CoNiO₃ [R3̄, #148], neutral Ni_Co, pure-element reservoirs, 40-atom supercell by PBEsol → formation energy 0.82 eV
CdMg₂Te₅Zn₂ [Pm, #6] by PBE+D3 → theoretical band gap 1.33 eV
wurtzite CSi, neutral V_C, calculated in a cell of 36 atoms by PBEsol → theoretical widest gap near the Fermi level 1.418 eV, theoretical gap between filled and empty levels 0.000 eV; vs observed: undoped CSi (2H, P63mc): band gap 3.2 eV
AlGa₂NP₂, film with its surfaces parallel to the (010) planes, thickness: approx. 7 Å, indexing: ordered cell, substitution: As for outermost P by HSE06@PBE → electron affinity 3.42 eV
CGeSi₂ [P6₃mc, #186] by PBEsol → density of states within about 0.4 eV of the Fermi level 0.199 states/eV per atom
As₃Fe₄S₄Sb [P1, #1] by PBEsol (remark: doubtful) → hole mass (harmonic mean over directions) 1.005 m_e
O₂SZn₃ [Imm2, #44], (100) surface, 5.2-Å-thick slab by PBE → surface energy 0.57 J/m2
Ag, film with its surfaces parallel to the (101̄0) planes, ca. 7 Å thick, outermost silver exchanged for indium by PBEsol → theoretical band gap 0.00 eV
TiTa2NbC4 [R3m], neutral C vacancy (next to 6 Ta), 32-atom cell by PBE → density of states within about 0.4 eV of the Fermi level 0.333 states/eV per atom
Hf3C2N [C2/m], (100) surface, 13.7 Å film by PBEsol → work function 3.05 eV
In₂SSe [P3̄m1, #164], atomically thin sheet, 1-layer slab by PBE+D3(BJ) → theoretical smallest direct gap 1.778 eV
MgZn4S2O3 [Cm] by PBEsol → mean electron effective mass 0.17 m_e